DFT results

* Ti_Hf at the 180° domain wall on (010) in polar orthorhombic HfO2 (space group Pca2_1), DW type: locally Pbca with tetragonal pattern inverted and no polar-layer offset, charge: 0, defect position in nonpolar parent cell: (0, 0, 0), DW area per defect: 53 Å², DW motion: O through the cation plane: r²SCAN on r²SCAN+rVV10 geometries (remark: not checked against measurements) domain-wall step barrier through the defect, easier direction 0.752 eV, migration barrier for the domain-wall step through the defect, harder direction 0.757 eV, E_a for domain-wall motion past the defect (overall, easy direction) 0.907 eV, E_a for domain-wall motion past the defect (overall, hard direction) 0.907 eV, intrinsic domain-wall motion barrier (no defect) for the same wall area 0.856 eV
* Ga substituting for Zn at the 180° domain wall on (10-10) in wurtzite ZnO, zigzag inversion domain boundary (IDB*), charge state q = +1, one defect per 101 Å² of wall, planar wall motion: PBEsol on r²SCAN+rVV10 geometries (remark: not checked against measurements; uncorrected for its images' field, which can attract the wall) domain-wall step barrier through the defect, easier direction 1.336 eV, migration barrier for the domain-wall step through the defect, harder direction 1.463 eV, E_a for domain-wall motion past the defect (overall, easy direction) 1.547 eV, E_a for domain-wall motion past the defect (overall, hard direction) 1.560 eV
* Sc substituting for Al at the 180° domain wall on (10-10) in wurtzite AlN, zigzag inversion domain boundary (IDB*), charge state q = 0, one defect per 185 Å² of wall, planar wall motion: PBEsol on r²SCAN+rVV10 geometries (remark: not checked against measurements) domain-wall step barrier through the defect, easier direction 5.460 eV, migration barrier for the domain-wall step through the defect, harder direction 5.585 eV, E_a for domain-wall motion past the defect (overall, easy direction) 5.689 eV, E_a for domain-wall motion past the defect (overall, hard direction) 5.689 eV, intrinsic domain-wall motion barrier (no defect) for the same wall area 5.594 eV
* Ta in place of Al at the 180° domain wall on (10-10) in wurtzite AlN, the zigzag inversion boundary IDB*, charge +2, one defect per 93 Å² of wall, wall moving held flat: r²SCAN on r²SCAN+rVV10 geometries (remark: not checked against measurements; uncorrected for its images' field, which can attract the wall) domain-wall step barrier through the defect, easier direction 2.622 eV, migration barrier for the domain-wall step through the defect, harder direction 2.807 eV, E_a for domain-wall motion past the defect (overall, easy direction) 3.244 eV, E_a for domain-wall motion past the defect (overall, hard direction) 3.324 eV
* polar orthorhombic Pca2₁ HfO2 with Si on an Hf site paired with a vacant O site at the 180° domain wall on (010), tetragonal distortion in antiphase across a Pbca-like boundary, polar layers not offset, net charge 0, pair at nonpolar parent coordinates (0, 0, 0) and (0.25, -0.25, 0.25), O site of coordination number 3, 53 Å² of boundary per pair, boundary motion with O traversing the cation plane: r²SCAN on r²SCAN+rVV10 geometries (remark: not checked against measurements) domain-wall step barrier through the defect, easier direction 0.440 eV, migration barrier for the domain-wall step through the defect, harder direction 0.945 eV, E_a for domain-wall motion past the defect (overall, easy direction) 1.704 eV, E_a for domain-wall motion past the defect (overall, hard direction) 1.704 eV, intrinsic domain-wall motion barrier (no defect) for the same wall area 0.856 eV
* Sc_Hf at the 180° domain wall on (010) in polar orthorhombic Hf0.5Zr0.5O2 (space group Pca2_1), tetragonal distortion in antiphase across a Pbca-like boundary, polar layers not offset, cation planes alternating along the c axis, net charge -1, defect at nonpolar parent coordinates (0, 0, 0), 53 Å² of boundary per defect, boundary motion with O traversing the cation plane: HSE06 on r²SCAN+rVV10 geometries (remark: not checked against measurements; uncorrected for its images' field, which can attract the wall) domain-wall step barrier through the defect, easier direction 0.929 eV, migration barrier for the domain-wall step through the defect, harder direction 0.929 eV, E_a for domain-wall motion past the defect (overall, easy direction) 0.929 eV, E_a for domain-wall motion past the defect (overall, hard direction) 0.929 eV
* polar orthorhombic Pca2₁ Hf0.5Zr0.5O2 with Al on an Hf site paired with a vacant O site at the 180° domain wall on (110), with the tetragonal pattern reversed and the polar layers in register, cations ordered in planes that alternate along c, charge +1, defect at (0, 0, 0) and (0.25, -0.25, 0.25) of the non-polar parent's cell, 3-fold O site, one defect per 74 Å² of wall, wall moving with oxygen crossing the cation plane: PBEsol on r²SCAN+rVV10 geometries (remark: not checked against measurements; depends on the cell's width; an upper bound; uncorrected for its images' field, which can attract the wall) domain-wall step barrier through the defect, easier direction 0.257 eV, migration barrier for the domain-wall step through the defect, harder direction 0.770 eV, E_a for domain-wall motion past the defect (overall, easy direction) 0.863 eV, E_a for domain-wall motion past the defect (overall, hard direction) 0.863 eV
* Zr in place of Hf at the 180° domain wall on (010) in polar orthorhombic (Pca21) Hf0.5Zr0.5O2, with the tetragonal pattern kept and the polar layers in register, cations ordered in planes that alternate along c, at +1% biaxial strain across the polar axis, charge 0, defect at (0, 0, 0) of the non-polar parent's cell, one defect per 53 Å² of wall, wall moving with oxygen staying in its cation tetrahedron: HSE06 on r²SCAN+rVV10 geometries (remark: not checked against measurements) domain-wall step barrier through the defect, easier direction 0.157 eV, migration barrier for the domain-wall step through the defect, harder direction 0.172 eV, E_a for domain-wall motion past the defect (overall, easy direction) 0.222 eV, E_a for domain-wall motion past the defect (overall, hard direction) 0.223 eV, intrinsic domain-wall motion barrier (no defect) for the same wall area 0.206 eV
* Sc_Hf at the 180° domain wall on (100) in polar orthorhombic HfO2 (space group Pca2_1), with the tetragonal pattern reversed and the polar layers in register, charge -1, defect at (0, 0, 0) of the non-polar parent's cell, one defect per 51 Å² of wall, wall moving with oxygen crossing the cation plane: r²SCAN+rVV10 (remark: not checked against measurements; uncorrected for its images' field, which can attract the wall) domain-wall step barrier through the defect, easier direction 0.052 eV, migration barrier for the domain-wall step through the defect, harder direction 0.199 eV, E_a for domain-wall motion past the defect (overall, easy direction) 0.203 eV, E_a for domain-wall motion past the defect (overall, hard direction) 0.206 eV
* Y in place of Al at the 180° domain wall on (10-10) in wurtzite AlN, the zigzag inversion boundary IDB*, charge 0, one defect per 93 Å² of wall, wall moving held flat: r²SCAN on r²SCAN+rVV10 geometries (remark: not checked against measurements) domain-wall step barrier through the defect, easier direction 3.264 eV, migration barrier for the domain-wall step through the defect, harder direction 3.404 eV, E_a for domain-wall motion past the defect (overall, easy direction) 3.351 eV, E_a for domain-wall motion past the defect (overall, hard direction) 3.404 eV, intrinsic domain-wall motion barrier (no defect) for the same wall area 3.110 eV
* polar orthorhombic Pca2₁ HfO2 with La on an Hf site paired with a vacant O site at the 180° domain wall on (010), tetragonal distortion in antiphase across a Pbca-like boundary, polar layers not offset, net charge +1, pair at nonpolar parent coordinates (0, 0, 0) and (0.25, -0.25, -0.25), O site of coordination number 3, 53 Å² of boundary per pair, boundary motion with O traversing the cation plane: LDA on r²SCAN+rVV10 geometries (remark: not checked against measurements; the defect partly reverses its neighbours; the defect changes its form as the wall passes; a layer can be half reversed, so the wall's places are only nominal; the defect's form is only metastable; a lower path may be missing; a lower form on the path isn't counted; a well on the path isn't counted; uncorrected for its images' field, which can attract the wall) domain-wall step barrier through the defect, easier direction 0.966 eV, migration barrier for the domain-wall step through the defect, harder direction 1.305 eV
* proton bound to O at the 180° domain wall on (100) in tetragonal BaTiO3, coherently strained on SrTiO3, defect in the +1 charge state at (0, 0.5, 0.5) of the non-polar reference cell, areal defect density on the wall 1/65 Å⁻², flat-wall migration: HSE06 on r²SCAN+rVV10 geometries (remark: not checked against measurements; uncorrected for its images' field, which can attract the wall; may not be converged with the cell's length) domain-wall step barrier through the defect, easier direction 0.407 eV, migration barrier for the domain-wall step through the defect, harder direction 0.421 eV, E_a for domain-wall motion past the defect (overall, easy direction) 0.427 eV, E_a for domain-wall motion past the defect (overall, hard direction) 0.429 eV
* a proton bound to O at the 180° domain wall on (11-20) in R3c LiTaO3, the Y wall, charge +1, defect at (0.625, 0.875, 0.25) of the non-polar parent's rhombohedral cell, one defect per 81 Å² of wall: LDA on r²SCAN+rVV10 geometries (remark: not checked against measurements; the defect changes its form as the wall passes; uncorrected for its images' field, which can attract the wall) domain-wall step barrier through the defect, easier direction 0.107 eV, migration barrier for the domain-wall step through the defect, harder direction 0.130 eV, E_a for domain-wall motion past the defect (overall, easy direction) 0.613 eV, E_a for domain-wall motion past the defect (overall, hard direction) 0.643 eV
* Si_Hf at the 180° domain wall on (010) in polar orthorhombic Hf0.5Zr0.5O2 (space group Pca2_1), with the tetragonal pattern kept and the polar layers in register, cations ordered in planes that alternate along c, at -2% biaxial strain across the polar axis, charge 0, defect at (0, 0, 0) of the non-polar parent's cell, one defect per 53 Å² of wall, wall moving with oxygen staying in its cation tetrahedron: LDA on r²SCAN+rVV10 geometries (remark: not checked against measurements; the wall slides freely from some places; corrected for a drift in the clean cell's energy) domain-wall step barrier through the defect, easier direction 0.100 eV, migration barrier for the domain-wall step through the defect, harder direction 0.366 eV, E_a for domain-wall motion past the defect (overall, easy direction) 0.869 eV, E_a for domain-wall motion past the defect (overall, hard direction) 0.875 eV
* B substituting for Al at the 180° domain wall on (10-10) in wurtzite AlN, zigzag inversion domain boundary (IDB*), charge state q = 0, one defect per 93 Å² of wall, planar wall motion: HSE06 on r²SCAN+rVV10 geometries (remark: not checked against measurements) domain-wall step barrier through the defect, easier direction 2.822 eV, migration barrier for the domain-wall step through the defect, harder direction 2.887 eV, E_a for domain-wall motion past the defect (overall, easy direction) 3.231 eV, E_a for domain-wall motion past the defect (overall, hard direction) 3.232 eV, intrinsic domain-wall motion barrier (no defect) for the same wall area 3.071 eV
* W in place of Hf at the 180° domain wall on (010) in polar orthorhombic (Pca21) HfO2, with the tetragonal pattern reversed and the polar layers in register, which is locally Pbca, charge +2, defect at (0, 0, 0) of the non-polar parent's cell, one defect per 106 Å² of wall, wall moving with oxygen crossing the cation plane: PBEsol on r²SCAN+rVV10 geometries (remark: not checked against measurements; uncorrected for its images' field, which can attract the wall) domain-wall step barrier through the defect, easier direction 1.518 eV, migration barrier for the domain-wall step through the defect, harder direction 1.528 eV, E_a for domain-wall motion past the defect (overall, easy direction) 1.700 eV, E_a for domain-wall motion past the defect (overall, hard direction) 1.700 eV
* missing O atom at the (100) 180° domain wall of ferroelectric orthorhombic HfO2 (space group Pca2₁), with the tetragonal pattern reversed and the polar layers in register, charge 0, defect at (0.25, 0.25, 0.25) of the non-polar parent's cell, 4-fold O site, one defect per 51 Å² of wall, wall moving with oxygen crossing the cation plane: r²SCAN+rVV10 (remark: not checked against measurements) domain-wall step barrier through the defect, easier direction 0.072 eV, migration barrier for the domain-wall step through the defect, harder direction 0.243 eV, E_a for domain-wall motion past the defect (overall, easy direction) 0.243 eV, E_a for domain-wall motion past the defect (overall, hard direction) 0.243 eV, intrinsic domain-wall motion barrier (no defect) for the same wall area 0.097 eV
* Al in place of Hf paired with a vacancy of O at the 180° domain wall on (010) in polar orthorhombic (Pca21) HfO2, with the tetragonal pattern reversed and the polar layers in register, which is locally Pbca, charge +1, defect at (0, 0, 0) and (0.25, -0.25, 0.25) of the non-polar parent's cell, 3-fold O site, one defect per 53 Å² of wall, wall moving with oxygen staying in its cation tetrahedron: HSE06 on r²SCAN+rVV10 geometries (remark: not checked against measurements; the top may be too high, as the path runs back on itself; uncorrected for its images' field, which can attract the wall) domain-wall step barrier through the defect, easier direction 1.160 eV, migration barrier for the domain-wall step through the defect, harder direction 1.301 eV, E_a for domain-wall motion past the defect (overall, easy direction) 1.934 eV, E_a for domain-wall motion past the defect (overall, hard direction) 2.279 eV
* Hf_Zr at the 180° domain wall on (010) in polar orthorhombic ZrO2 (space group Pca2_1), DW type: locally Pbca with tetragonal pattern inverted and no polar-layer offset, charge: 0, defect position in nonpolar parent cell: (0, 0, 0), DW area per defect: 54 Å², DW motion: O through the cation plane: r²SCAN on r²SCAN+rVV10 geometries (remark: not checked against measurements) domain-wall step barrier through the defect, easier direction 0.733 eV, migration barrier for the domain-wall step through the defect, harder direction 0.739 eV, E_a for domain-wall motion past the defect (overall, easy direction) 0.735 eV, E_a for domain-wall motion past the defect (overall, hard direction) 0.739 eV, intrinsic domain-wall motion barrier (no defect) for the same wall area 0.688 eV
* Mn_Hf at the 180° domain wall on (010) in polar orthorhombic Hf0.5Zr0.5O2 (space group Pca2_1), tetragonal distortion in antiphase across a Pbca-like boundary, polar layers not offset, cation planes alternating along the c axis, net charge 0, defect at nonpolar parent coordinates (0, 0, 0), 53 Å² of boundary per defect, boundary motion with O traversing the cation plane: LDA on r²SCAN+rVV10 geometries (remark: not checked against measurements) domain-wall step barrier through the defect, easier direction 0.655 eV, migration barrier for the domain-wall step through the defect, harder direction 0.861 eV, E_a for domain-wall motion past the defect (overall, easy direction) 0.966 eV, E_a for domain-wall motion past the defect (overall, hard direction) 0.968 eV, intrinsic domain-wall motion barrier (no defect) for the same wall area 0.766 eV
* Ta in place of Hf paired with N in place of O at the 180° domain wall on (010) in polar orthorhombic (Pca21) HfO2, tetragonal distortion in antiphase across a Pbca-like boundary, polar layers not offset, net charge 0, pair at nonpolar parent coordinates (0, 0, 0) and (0.25, -0.25, 0.25), O site of coordination number 3, 53 Å² of boundary per pair, boundary motion with O traversing the cation plane: PBEsol on r²SCAN+rVV10 geometries (remark: not checked against measurements) domain-wall step barrier through the defect, easier direction 0.821 eV, migration barrier for the domain-wall step through the defect, harder direction 0.919 eV, E_a for domain-wall motion past the defect (overall, easy direction) 0.888 eV, E_a for domain-wall motion past the defect (overall, hard direction) 0.919 eV, intrinsic domain-wall motion barrier (no defect) for the same wall area 0.806 eV
* Nd_Hf at the 180° domain wall on (010) in polar orthorhombic Hf0.5Zr0.5O2 (space group Pca2_1), tetragonal distortion in antiphase across a Pbca-like boundary, polar layers not offset, cation planes alternating along the c axis, net charge -1, defect at nonpolar parent coordinates (0, 0, 0), 53 Å² of boundary per defect, boundary motion with O traversing the cation plane: PBEsol on r²SCAN+rVV10 geometries (remark: not checked against measurements; uncorrected for its images' field, which can attract the wall) domain-wall step barrier through the defect, easier direction 0.755 eV, migration barrier for the domain-wall step through the defect, harder direction 0.826 eV, E_a for domain-wall motion past the defect (overall, easy direction) 0.821 eV, E_a for domain-wall motion past the defect (overall, hard direction) 0.881 eV
* polar orthorhombic Pca2₁ Hf0.5Zr0.5O2 with Gd on an Hf site paired with a vacant O site at the 180° domain wall on (010), X_2^- mode changes sign across the DW, polar layers unshifted (locally Pbca), [001] layered cation ordering, q = +1, pair at (0, 0, 0) and (0.25, -0.25, 0.25) in the nonpolar reference cell, O_3c site, 1 pair/53 Å² of DW, DW motion by O shifts across the cation plane: HSE06 on r²SCAN+rVV10 geometries (remark: not checked against measurements; uncorrected for its images' field, which can attract the wall) domain-wall step barrier through the defect, easier direction 0.957 eV, migration barrier for the domain-wall step through the defect, harder direction 1.076 eV, E_a for domain-wall motion past the defect (overall, easy direction) 1.036 eV, E_a for domain-wall motion past the defect (overall, hard direction) 1.076 eV
* Zn_Li defect at the (11-20) 180° domain wall in R3c LiNbO3, Y-type wall, q = +1, defect at (0.25, 0.25, 0.25) in the rhombohedral cell of the paraelectric parent, 82 Å² of wall per defect: r²SCAN+rVV10 (remark: not checked against measurements; uncorrected for its images' field, which can attract the wall) domain-wall step barrier through the defect, easier direction 0.222 eV, migration barrier for the domain-wall step through the defect, harder direction 0.241 eV, E_a for domain-wall motion past the defect (overall, easy direction) 0.275 eV, E_a for domain-wall motion past the defect (overall, hard direction) 0.281 eV